DFT results

At the LDA level, InGa₃O₆ (R3) (remark: doubtful: it includes the strain energy of another functional's geometry) shows an excess enthalpy over a mechanical mixture of R3̄c Ga₂O₃ and R3̄c In₂O₃ of 20.97 meV per atom.